DFT results

Sn2AgSb3 in #9, (010) slab, terminated by AgSnSb2 over Sn2Sb2 by r2SCAN+rVV10 -> tensile surface stress averaged over directions 0.1 N/m
InBiO2 in #194, (0001) slab, terminated by half a plane of Bi over O by r2SCAN -> tensile surface stress averaged over directions 2.0 N/m
Fe5Si2B in I4/mcm, (100) surface, ending in Fe over Si by r2SCAN -> tensile surface stress averaged over directions 1.3 N/m
Ru2CeP2 in #139, (103) slab, terminated by Ru over P by r2SCAN -> tensile surface stress averaged over directions -1.0 N/m